Computed values

When an O vacancy in an m-HfO2(001) stack contacted on both sides by TaN(001) electrodes (distance to the outermost electrode plane 4.6 Å, interface 2, in HfO2 (monoclinic), coordination 3 Hf, sheet density 7.5×10¹³ cm⁻²) is calculated with LAK (remark: one site in one model; unstable Bader basins), the change in the electrode's Bader electron count caused by the defect is 0.00.
When the Hf site occupied by Si in a stack of amorphous HfO2 between two TiN(001) contacts with an extra 5.2 O per nm² (3.1 Å from the electrode's outer plane at interface 1, in the amorphous HfO2, at a site bonded to 1 N + 7 O, 8.6×10¹³ per cm²) is calculated with r2SCAN (remark: one site in one model; the defect moves or rebonds away from this site), the change in the electrode's Bader electron count caused by the defect is -0.03, the d_min of the Si atom (bond to O) is 1.66 Å and the silicon Bader charge is 3.31 e.
When N substituting for O in an orthorhombic Hf0.5Zr0.5O2 stack between TiN(111) electrodes with 5.6 nm⁻² excess O (interface 1, 4.0 Å between the site and the outermost electrode plane, in o-phase Hf0.5Zr0.5O2, nearest neighbours 2 Hf and 1 Zr, 6.3·10¹³ cm⁻²) is calculated with LAK (remark: one site in one model), the change in the electrode's Bader electron count caused by the defect is -0.39 and the nitrogen Bader charge is -1.73 e.
We ran LAK on an O vacancy in a sandwich of monoclinic HfO2(010) between W(110) electrodes (at interface 1, 1.7 Å away from the last atomic plane of the electrode, bonded to 1×Hf and 2×W, 9.4×10¹³ cm⁻²) (remark: one site in one model) and found that its change in the electrode's Bader electron count caused by the defect is 1.04.